otherwise H-covered Si(110), reaction Si2Cl6(g) → Si2Cl5* + Cl* (dissociative adsorption) at two bonded surface atoms (bare Si and bare Si), 1.25 nm² cell; transition-state theory on rev-vdW-DF2//r2SCAN+rVV10 (remark: r2SCAN+rVV10 missed its lab check on barriers); base-10 logarithm of the forward reaction rate (s⁻¹ per vacant site) for the gaseous reactant at 1 Torr and 400 °C 1.0; base-10 logarithm of the forward reaction rate (s⁻¹ per vacant site) for the gaseous reactant at 1 Torr and 600 °C 0.8; base-10 logarithm of the forward reaction rate (s⁻¹ per vacant site) for the gaseous reactant at 1 Torr and 800 °C 0.8; base-10 logarithm of the forward reaction rate (s⁻¹ per vacant site) for the gaseous reactant at 1 Torr and 1000 °C 0.8; log10 of the first-order rate constant in s⁻¹ for barrier crossing from the adsorbed state at 400 °C 10.0; log10 of the first-order rate constant in s⁻¹ for barrier crossing from the adsorbed state at 600 °C 10.4